Computed values

According to r²SCAN, the (101) surface of La3ZnO (space group Imma) (remark: on the La side of (101), next to La) has an energy barrier for NH3 dissociation from the molecularly adsorbed state (r²SCAN) of 0.69 eV, a r2SCAN energy of NH3 fragments coadsorbed on neighboring sites of -2.44 eV and a NH3 dissociation TS energy (r2SCAN) of -0.089 eV. At the r²SCAN+rVV10 level, LiGd2S3 (space group C2/c) shows a mass density of 5.53 g cm⁻³, an E_compound − E_competing phases of 15 meV per atom, a cohesive energy of the solid of 5.40 eV atom⁻¹ and a Fermi-level density of states of 0.28 per eV per atom. At the r²SCAN level, chalcopyrite copper indium telluride shows a mass density of 5.94 g cm⁻³, an E_compound − E_competing phases of -31 meV per atom and a cohesive energy of the solid of 3.07 eV atom⁻¹. Experiment gives it a density of 6.1 g/cm³ (chalcopyrite) and a cohesive energy of 2.78 eV per atom (mass spectrometry). According to r²SCAN, the (230) surface of Be8PbSn7As12P4 (space group P1) (remark: may be polar) has a γ_surf of 0.87 J m-2.